We ran DFT-r2SCAN on LaFeGeSi (P21/m) and found that its mean Fe spin moment together with the spin it induces in its surroundings is 1.75 μB.
When quadruple perovskite LaCu3Mn4O12 is calculated with DFT-r2SCAN, the mean Mn spin moment together with the spin it induces in its surroundings is 2.49 μB.
When BaSrFe4O8 (P-31m) is calculated with DFT-r2SCAN, the mean Fe spin moment together with the spin it induces in its surroundings is 4.57 μB.
We ran r²SCAN+U on CuCoGaF6 (P-31c) and found that its mean Co spin moment together with the spin it induces in its surroundings is 3 μB.
When Hf3Zr3CoGa2 (P-62m) is calculated with DFT-r2SCAN, the mean Zr spin moment together with the spin it induces in its surroundings is 0.26 μB and the mean Co spin moment together with the spin it induces in its surroundings is 0.13 μB.
When LiMgHgF6 (C2/c) is calculated with DFT-r2SCAN, the mean Hg spin moment together with the spin it induces in its surroundings is 1 μB.
When CoSn4Bi (C2/c) is calculated with DFT-r2SCAN, the mean Co spin moment together with the spin it induces in its surroundings is 0.64 μB.
When InCr(BO3)2 (R-3) is calculated with r²SCAN+U, the mean Cr spin moment together with the spin it induces in its surroundings is 3 μB.
We ran r²SCAN+U on EuMnOSe (Cmc21) and found that its mean Eu spin moment together with the spin it induces in its surroundings is 6.98 μB and its mean Mn spin moment together with the spin it induces in its surroundings is 4.89 μB.
We ran DFT-r2SCAN on CaCuO2 (P21/m) and found that its mean Cu spin moment together with the spin it induces in its surroundings is 0.75 μB.
We ran DFT-r2SCAN on Na5TcO4F2 (Amm2) and found that its mean Tc spin moment together with the spin it induces in its surroundings is 2 μB.
We ran DFT-r2SCAN on Sc3MnGa2 (Cmmm) and found that its mean Mn spin moment together with the spin it induces in its surroundings is 2.94 μB.
When CoGa2Cl8 (C2/c) is calculated with r²SCAN+U+rVV10, the mean Co spin moment together with the spin it induces in its surroundings is 3 μB.
When Li2W(PO4)2 (P21/c) is calculated with r²SCAN+U, the mean W spin moment together with the spin it induces in its surroundings is 2 μB.
We ran DFT-r2SCAN on FePS3 (P-1) and found that its mean Fe spin moment together with the spin it induces in its surroundings is 3.93 μB.
We ran r²SCAN+rVV10 on Rb2MnSeS2 (C2/m) and found that its mean Mn spin moment together with the spin it induces in its surroundings is 3 μB.
We ran r²SCAN+rVV10 on Rb2AgGdCl6 (Fm-3m) and found that its mean Gd spin moment together with the spin it induces in its surroundings is 7 μB.
We ran DFT-r2SCAN on chalcopyrite copper iron sulfide and found that its mean Fe spin moment together with the spin it induces in its surroundings is 4.21 μB.
We ran r²SCAN+rVV10 on KCdRuCl6 (P312) and found that its mean Ru spin moment together with the spin it induces in its surroundings is 1 μB.
We ran DFT-r2SCAN on KY2MnO5 (Immm) and found that its mean Mn spin moment together with the spin it induces in its surroundings is 3.94 μB.
When Sr2MnHfS5 (Cmc21) is calculated with DFT-r2SCAN, the mean Mn spin moment together with the spin it induces in its surroundings is 4.91 μB.
We ran r²SCAN+U on CaFeF6 (P-1) and found that its mean Fe spin moment together with the spin it induces in its surroundings is 4 μB.
When CsPbCrF6 (Imma) is calculated with r²SCAN+U, the mean Cr spin moment together with the spin it induces in its surroundings is 3 μB.
When vanadium dioxide (I4/m) is calculated with r²SCAN+U, the mean V spin moment together with the spin it induces in its surroundings is 1 μB.
When Cs2CrSe2S (C2/c) is calculated with r²SCAN+rVV10, the mean Cr spin moment together with the spin it induces in its surroundings is 2 μB.
When EuPdGa3 (Cmcm) is calculated with r²SCAN+U, the mean Eu spin moment together with the spin it induces in its surroundings is 7.07 μB.
We ran DFT-r2SCAN on CsIrCl6 (R-3m) and found that its mean Ir spin moment together with the spin it induces in its surroundings is 1.98 μB.
When Ni3TeO6 (R-3) is calculated with r²SCAN+U, the mean Ni spin moment together with the spin it induces in its surroundings is 2 μB.
When NiIr2F9 (P321) is calculated with DFT-r2SCAN, the mean Ni spin moment together with the spin it induces in its surroundings is 1 μB.
We ran r²SCAN+U on Na2CoTeO6 (Cc) and found that its mean Co spin moment together with the spin it induces in its surroundings is 1 μB.
When CaCuMg6O8 (P4/mmm) is calculated with DFT-r2SCAN, the mean Cu spin moment together with the spin it induces in its surroundings is 1 μB.
When Zr2CoAl3 (R-3m) is calculated with DFT-r2SCAN, the mean Co spin moment together with the spin it induces in its surroundings is 1.49 μB.